Sn monomer on Re(0001) by transition-state theory on PBEsol with r²SCAN+rVV10's prefactor (remark: the same calculation in r2SCAN+rVV10 missed its lab check on barriers; only a scale, as the barrier is under 3 kT) -> adatom hop rate per path along the easy diffusion direction at 250 °C 1.1e+11 s⁻¹, adatom hop rate per path along the easy diffusion direction at 400 °C 1.9e+11 s⁻¹
Ga monomer on Ru(10-10) by transition-state theory on RPBE with PBEsol's prefactor (remark: the same calculation in r2SCAN+rVV10 missed its lab check on barriers; the program warned about an electronic state; the slab's magnetism may be an artefact) -> adatom hop rate per path along the easy diffusion direction at 25 °C 3.3e+07 s⁻¹, adatom hop rate per path along the easy diffusion direction at 100 °C 4.1e+08 s⁻¹, adatom hop rate per path along the easy diffusion direction at 250 °C 7.1e+09 s⁻¹, adatom hop rate per path along the easy diffusion direction at 400 °C 3.4e+10 s⁻¹